With r²SCAN molecular dynamics, we obtain for a primary knock-on hafnium atom in hafnia (m-phase (baddeleyite), a < b < c, β = 99°, 7 oxygen neighbours, supercell of 192 atoms at 0 K, launched along [-0.6 -0.44 1], 25° from pointing at a bonded neighbour, closest approach of the path line 0.9 Å to the O atom 2.0 Å ahead) (remark: this method missed its lab check in oxides; may be off, as a trajectory didn't conserve energy well; the damage lies in a narrow window, as a stronger kick left none) a minimum recoil energy to leave any persistent lattice defect of 16.4 eV.
With HSE, we obtain for the complex formed by a carbon atom occupying a nitrogen lattice site and a magnesium atom occupying an aluminum lattice site (C_N–Mg_Al) in wurtzite aluminum nitride (P6₃mc) (charge 0, spin 1, about Cs symmetry, nucleus: C with 3 Al at 1.95 to 2.03 Å and 1 Mg at 2.24 Å, part of the defect and with the most spin) (remark: the ground state is unsure) an isotropic ¹³C hyperfine coupling constant of 19.6 MHz, a dipolar ¹³C hyperfine coupling constant T (A∥ = a_iso + 2T) of -30.7 MHz, a net unpaired spin inside the atomic Voronoi polyhedron of 1.313 electrons, an integrated s spin density inside the atomic PAW sphere of 0.029 electrons and a Np↑ − Np↓ in the atom's PAW sphere of 0.677 electrons.
Calculations on a Ti atom (in Cl2Ti; bonded to 2 Cl, and to 4 Pt of the surface) of the adsorbed product of the step TiCl3* → TiCl2* + Cl* (earlier: TiCl4 dissociates at its bond to Cl) on pristine platinum (111) substrate (θ = 0.94 nm⁻²) with PBEsol ΔSCF on r²SCAN+rVV10 geometries (remark: its lab check passed, but had no case like this; the program warned about the relaxation's electronic state; its calibration, in a metal, may not carry over; the product may have lower forms; less sure for a transition metal in a compound) yield a Ti 2p3/2 binding energy (referenced to the Fermi level, calibrated to one measured line) of 455.05 eV.
With rev-vdW-DF2, we obtain for the band of the C-H stretch of CH3 bonded to N (the 4th highest in wavenumber of 7 such; 5 modes per cell) at the reacting site after the step Ta(NMe2)5 → Ta(NMe2)4* + NMe2* on pristine Ru(0001) slab (A_cell = 1.0 nm²) (remark: the product may have lower forms) a mean bond length ⟨r⟩ of the stretching bonds of 1.110 Å.
With r²SCAN + T-matrix and Boltzmann transport, we obtain for an indium atom occupying a carbon lattice site (In_C) in 3C-silicon carbide (F4̄3m) (1 × 10^20 defects per cm^3, each with charge +1 and 2 unpaired electrons, no phonon scattering by free carriers) (remark: this method missed its lab check on dopants that give free carriers; the defect's scattering is probably a little low; leaves out scattering by the defect's spin or reorientation; may not be converged in the phonon mesh; rough, as its electronic state depends on the k-points) a κ_lat(200 K) of 170 W m⁻¹ K⁻¹, a κ_lat(400 K) of 118 W m⁻¹ K⁻¹ and a κ_lat(600 K) of 92.1 W m⁻¹ K⁻¹.
Calculations on a Ga DB backed by three N atoms near the interface of SiO₂ with the polar faces of Al₀.₂₅Ga₀.₇₅N (0.6 Å into the Al0.25Ga0.75N from interface 1, the metal face, (0001), of Al0.25Ga0.75N against SiO2, total charge 0, reaction: among the atoms of Ga-H + H2O, a step that breaks Ga-H, Ga-O and O-H and forms Al-O, Ga-O and H-H) with HISS (remark: one path at one site in one model; a more direct path may be much lower; may include a change elsewhere in the stack; not checked against measurements) yield a forward activation energy of 1.44 eV and a reverse activation energy of 0.30 eV.
With rev-vdW-DF2, we obtain for adsorbed SiCl₄ on Si-terminated TaSi₂(101̄2) carrying 15.7 pre-adsorbed F per nm² (lateral cell area: 1.53 nm²) (remark: the surface itself rearranges; the layer rearranges into a lower form than its reference; the layer has a lower arrangement that the search missed; the search may have missed a lower arrangement of the layer; may include a further rebuilding of the surface) a r_max(Cl–Si), adsorbate-internal bonds of 2.04 Å.
With LAK on r²SCAN geometries, we obtain for an O atom (bonded to 2 In, 1 Ga and 1 Zn; to 3 In and 1 Ga without the defect; 2.18 Å from the defect) at an O vacancy (charge 0; the missing O was bonded to 2 Ga and 1 Zn; nearest metals Ga at 1.5 Å, Ga at 1.7 Å, Zn at 2.1 Å, Ga at 3.2 Å and In at 3.5 Å) in amorphous InGaZnO_x (In/Ga/Zn molar ratio 10/1/1) (remark: such values missed their lab check; a learned potential made the glass; it may ionize in a larger cell) a ¹⁷O NMR quadrupolar coupling parameter C_Q of 2.64 MHz.
With DD-RSH-CAM, we obtain for interstitial O in Mg3CdTe4 (P-43m) (an ordered alloy) a d_min(O–Te), q = +1 of 1.92 Å, a d_min(O–Mg), q = 0 of 1.92 Å and a d_min(O–Mg), q = -2 of 1.92 Å.
With PBEsol on r²SCAN geometries, we obtain for the chromium interstitial (Crᵢ) in titanium disilicide (Cmcm) (remark: not checked against measurements) a solution energy of Cr relative to bulk Cr of 1.99 eV.
Calculations on the complex formed by a magnesium atom occupying a hafnium lattice site and an oxygen vacancy defect (Mg_Hf–Vac_O) in HZO (Pc) (polar orthorhombic phase, Hf and Zr in alternate (001) planes, charge -1, spin 1/2, on the O site with 2 Hf and 1 Zr at a mean 2.11 Å, about C1 symmetry, nucleus: Mg with 5 O at 2.09 to 2.19 Å, part of the defect, 3.97 Å from the atom with the most spin) with HSE (remark: the isotropic part lacks core polarization) yield an A_iso(²⁵Mg) of -10.9 MHz and an anisotropic ²⁵Mg hyperfine coupling constant b (A∥ = a + 2b) of -0.78 MHz.
Calculations on Na on Al's site in α-Al2O3 (R-3c) (net spin 2 μB at charge 0 and 1 μB at charge -1) with HSE yield an acceptor level (0/1-) above Ev of 1.17 eV and an acceptor level (0/1-) below Ec of 6.94 eV.